Computed values

Compound & Symmetry & System & Method & Remark & M$_{tot}$ per cell [μ_B] & Highest spin magnetic moment among all atomic sites [μ_B] \\
\hline
Cd2Zn2SSe3 & Amm2 & neutral Zn vacancy (next to 4 Se), 32-atom cell & r2SCAN+rVV10 & doubtful: the moment doesn't fit the electron count, so bands are partly filled on this k-mesh & 1.161 & 0.198 \\